[DFT (r2SCAN)] InGaZnO4 quenched into the amorphous state at 270 K ps⁻¹, Zn atom (bonded to 4 O at 1.89 to 2.09 Å), quenched, defect-free, sample ID 3 (remark: such values missed their lab check; a learned potential made the glass): quadrupole coupling C_Q of ⁶⁷Zn = 21.3 MHz, field-gradient asymmetry η = 0.57